Calculated properties

At the DFT (PBEsol) level, KFeCl3 (Pnma, orthorhombic) (-1.5% biaxial strain in the (010) plane) shows a distance from potassium to the furthest atom in its first coordination sphere of 3.298 Å and a (010) out-of-plane strain of 3.211 %.